DFT results

* chalcopyrite CdSnP₂, sheared by +3.6% between the [110] and [001] axes: GGA-PBEsol (remark: doubtful: the gap is so narrow that the bands may be inverted) CBM effective mass 0.04 m0; vs experiment: unstrained CdSnP2 (chalcopyrite, I-42d): electron mass = 0.036 m_e (300 K)
* LaTaSbO6 (space group P312): r²SCAN cell volume per atom 14.5 Å^3/atom
* ScBiO₄ (scandium bismuth oxide) (space group Cmmm, no. 65), pressurized to 2 GPa: LMBJ calculated lowest direct bandgap 2.078 eV
* Ti₄Co₃IrBi₄ intermetallic (space group P4̄3m, no. 215): r²SCAN CBM effective mass 1.55 m0
* NiCuAl₂ intermetallic (space group Cmme, no. 67): PET-OMat-S (machine-learned potential) cell volume per atom 12.8 Å^3/atom
* Cu₂ZnSiSSe₃ (space group Cm, no. 8): r²SCAN E_f -0.53 eV atom⁻¹
* Ti₂Co₃NiAl₁₀ intermetallic (space group Amm2, no. 38), -1.6% [010] uniaxial strain: HSE N(E) within ~0.4 eV of EF 0.277 states/eV per atom, strain energy Es 3.186 meV/atom, axial stress under uniaxial loading (tensile positive) -4.825 GPa
* Ba8Sn3GeP8 (space group P1), -2.4% biaxial strain in the (001) plane, other dimensions held: GGA-PBEsol harmonic mean of the directional hole effective masses 0.475 m0, strain energy Es 11.60 meV/atom, average of the two in-plane principal stresses (tension taken as positive) -2.659 GPa
* PdCu4In (space group F-43m): r²SCAN cell volume per atom 13.5 Å^3/atom
* Rb₂MnH₄ (rubidium manganese hydride) (space group I4/mmm, no. 139), with the lattice vectors of Rb₂MgH₄: PBEsol+SOC N(E) within ~0.2 eV of EF 0.341 states/eV per atom, maximum local spin moment 4.151 Bohr magnetons, maximum magnitude of the site-projected orbital moment 0.009 Bohr magnetons
* C₄H₄TlI₃N₂ (space group P1̄, no. 2): DFT-LDA calculated lowest direct bandgap 1.823 eV
* Ti₄MoRu₃ intermetallic (space group P4/mmm, no. 123): DFT-LDA (remark: doubtful: it includes the strain energy of another functional's geometry) E_f -0.56 eV atom⁻¹
* LiZrIrSi (lithium zirconium iridium silicide) (space group F4̄3m, no. 216): WC calculated lowest direct bandgap 2.040 eV
* RhPt₅ intermetallic (space group P4/mmm, no. 123): PET-OMat-S (machine-learned potential) arithmetic mean of the Voigt and Reuss shear moduli 62.91 GPa, Hill Young's modulus EH 173.5 GPa, single-crystal elastic constant C11 334.5 GPa, single-crystal elastic constant C12 171.2 GPa, single-crystal elastic constant C13 211.3 GPa, single-crystal elastic constant C33 292.4 GPa
* MnZn₃Te₂Se₂ (space group Cmm2, no. 35): HSE (remark: not the ground state) CBM effective mass 0.17 m0
* VW₃O₈ (vanadium tungsten oxide) (space group Pmmm, no. 47): DFT-LDA (remark: doubtful: it includes the strain energy of another functional's geometry) E_f -2.48 eV atom⁻¹